crystal	functional	length of the Al–Cl bond in the adsorbed state [Å]	length of the Al–F bond in the adsorbed state [Å]
Al(CH$_3$)ClF/γ-TiAl(110) (Al-terminated)	rev-vdW-DF2	2.38	1.87